Calculated properties

Crystal & Space group & Method & Result \\
\hline
Ca6AuAg & I4/mmm & HSE06 & DOS within ~0.4 eV of EF 0.732 states/eV per atom \\
SrAg2Te2 & P-3m1 & HSE06 & calculated minimum direct energy gap 1.717 eV \\